DFT results

formula	case	theory	remark	shortest Rh–Rh bond [Å]	longest Rh–Rh bond length [Å]	distance from surface Rh to the bonded Cl atom of the adsorbate [Å]	distance from surface Rh to the bonded Nb atom of the adsorbate [Å]
clean Rh(111) surface	surface Rh atom (bonded to 9 Rh, and to Cl and Nb of the adsorbate; 0.2 Å above the adsorbate-free surface's top heavy atom; one of 2 alike) beside intact adsorbed NbCl5, at a coverage of 1.01/nm²	r²SCAN+rVV10	at best metastable, as a reacted form is lower	2.65	2.81	2.38	2.81